Computed values

r²SCAN gives O at the Σ9 (221)[1-10] symmetric tilt boundary in face-centred cubic Cu (interstitial solute, 2.61×10¹⁴ atoms/cm²) a shortest O-Cu distance of 2.03 Å, a Bader charge of the O solute of -1.11 e and an expansion normal to the boundary, relative to the clean one of 0.13 Å.